HSE06 hybrid DFT predicts that the (100) surface plane of Cs2CaCl2I2 in I4/mmm (thickness t = 10.8 Å) has an IP of 6.10 eV. HISS predicts that the (100) surface plane of Rb2CdF2Cl2 in I4/mmm (thickness t = 6.9 Å) has an EA of 1.75 eV. r2SCAN+D3(BJ) gives Mg4NbRh5 in P4/mmm a N(E) within ~0.2 eV of E_F of 0.451 states/eV per atom. HSE06 hybrid DFT predicts that Zr4RuAlC2 in P-6m2 (remark: doubtful: it includes the strain energy of another functional's geometry) has a formation energy per atom of -0.68 eV atom⁻¹. r2SCAN meta-GGA predicts that the (11-20) surface plane of YScAu2Ge2 in P3m1 (thickness t = 8.7 Å) has an EA of 3.96 eV. DFT (PBEsol) predicts that neutral B at an interstitial site in ordered Ta0.5Nb0.5MoC in P3m1 (24-atom supercell, elemental reference states) has a formation enthalpy of 0.23 eV. HSE12s predicts that the (010) surface plane of CsAu2P in Cmcm (thickness t = 21.6 Å) has a theoretical minimum direct band gap of 1.591 eV. PBEsol0 gives a neutral Se vacancy (next to 3 Cd and 1 Hg) in Cd4HgS2Se3 in Cm (30-atom cell) a theoretical largest gap near E_F of 1.535 eV and a theoretical highest occupied to lowest unoccupied eigenvalue gap of 1.535 eV. PET-OMAD-S (machine-learned potential) predicts that a Zr-for-Hf substitution in HfTi4NbN6 in P4mm (1 of 4 replaced) has a ΔE_sub of 0.12 eV. r2SCAN meta-GGA gives the (0001) surface of Ti2VMo2 in R-3m (9.0 Å film) a theoretical energy gap of 0.00 eV. DFT (PBEsol) gives the (001) surface plane of CuIn2Sb2 in P21/c (thickness t = 8.4 Å) (remark: doubtful) a N(E) within ~0.2 eV of E_F of 0.281 states/eV per atom. DFT (PBEsol) predicts that the (100) surface plane of SrMgAg in P4/nmm (thickness t = 9.1 Å) has a N(E) within ~0.2 eV of E_F of 0.575 states/eV per atom.